Computed values

We ran r2SCAN on HSE06 geometries on iridium replacing gallium (Ir_Ga) in InGaZnO₄ (P2/m, #10) (Ga and Zn ordered in rows, charge +1, spin 1/2, about Cs symmetry, nucleus: Zn with 4 O at 1.95 to 2.05 Å, 3.45 Å from the atom with the most spin, mean of 2 alike) (remark: the isotropic part lacks core polarization) and found that its isotropic hyperfine coupling constant of ⁶⁷Zn is 9.29 MHz and its axial component (A∥ − A_iso)/2 of the ⁶⁷Zn hyperfine tensor is 1.21 MHz.

When a defect pair of fluorine replacing oxygen and a zinc vacancy defect (F_O–Vac_Zn) in B4 ZnO (charge +1, spin 1, about Cs symmetry, nucleus: Zn with 4 O at 1.94 to 2.01 Å, 2.01 Å from the atom with the most spin, mean of 2 alike, the higher in isotropic coupling's size of 2 such) is calculated with r2SCAN on HSE06 geometries (remark: the isotropic part lacks core polarization), the isotropic hyperfine coupling constant of ⁶⁷Zn is -10.2 MHz and the axial component (A∥ − A_iso)/2 of the ⁶⁷Zn hyperfine tensor is -1.10 MHz.